Simulation summary

| Compound | Space group | System | Functional | Result |
|---|---|---|---|---|
| CuIrAl4 | Pmmn | 2 + 2 superlattice | PET-OMAD-S (machine-learned potential) | compression modulus 106 GPa |
| Ta5Ru | Cmmm | - | HSE06 | calculated band gap 0.0 eV |
| CrWMn2O8 | Amm2 | 1:1 superlattice | HSE06 | net magnetization 0.8 Bohr magnetons per atom |
| Ga2Al2P3Sb | P3m1 | - | MACE-MPA-0 (machine-learned potential) | elastic modulus C44 33.03 GPa; Poisson's ratio (Hill) 0.300; Vickers hardness (empirical model) 5.348 GPa; longitudinal sound velocity vl (polycrystalline) 5.787 km s⁻¹; S-wave velocity of the polycrystalline material 3.091 km s⁻¹; Debye characteristic temperature from elastic data 362.2 K |
| Hf2TeSe | Pmc21 | - | PBEsol | volume per atom 21 Å3/atom |
| Ni2BiSb | Amm2 | - | PBEsol | volume per atom 17 Å3/atom |
| HfTiGe | P4/nbm | 2:2 superlattice | r²SCAN | volume per atom 18 Å3/atom |
| YZnAsO | P4/nmm | - | r2SCAN+rVV10 | strong-absorption onset (α = 10 μm⁻¹) 2.739 eV; reflectivity at 589 nm 31.11 %; refractive index at 589 nm 3.523; extinction coefficient at 589 nm 0.008; refractive index at 193 nm 1.196; extinction coefficient at 193 nm 1.919 |